Calculated properties

* low-density non-crystalline InGaZnO4 (mass density 4.75 g/cm³), Zn atom (bonded to 4 O at 1.92 to 2.04 Å), defect-free quenched configuration #5: DFT (r2SCAN) (remark: such values missed their lab check; a learned potential made the glass) ⁶⁷Zn quadrupolar coupling constant C_Q 30.3 MHz, η_Q 0.62
* amorphous SiO2 with 4.1 OH per nm², etch step (*O)2SiF(OH) + HF(g) + NH3(g) → (*O)SiF2(OH) + *OH + NH3(g) (HF breaking the Si-O back bond, with NH3 as the proton's relay), at a site where one Si atom starts bonded to F at 1.59, O at 1.59, O at 1.61, O at 1.63 Å, 1.45 nm² cell: ωB97M-V//r2SCAN+rVV10 with a CCSD(T) cluster correction (remark: r2SCAN+rVV10 missed its lab check on barriers; a better way to the gas may need less; one patch of a glass that a learned potential made; one site of one small amorphous model; the reference surface relaxed to a lower form; the surface is metastable, as it has a lower form) maximum energy climb along the path through desorption, from any state to a later one 0.98 eV
* amorphous HfO2 with 6.7×10¹⁴ OH/cm², reaction O-H* + MoF6 → O-MoF5* + HF (with that O pulled off the surface), at a gas pressure of 10 Pa, in a 1.19 nm² simulation cell: transition-state theory on r2SCAN+rVV10 (remark: this method missed its lab check on sticking probabilities; a higher saddle may lie on the way; a lower path may exist; includes a rearrangement of the surface; one patch of a glass that a learned potential made; other bonds change too; with estimated vibrations) log10 of the net turnover frequency in s⁻¹ at 150 °C, neglecting competing reactions 0.6, log10 of the net turnover frequency in s⁻¹ at 250 °C, neglecting competing reactions 2.9, log10 of the net turnover frequency in s⁻¹ at 350 °C, neglecting competing reactions 4.0, log10 of the net turnover frequency in s⁻¹ at 450 °C, neglecting competing reactions 4.1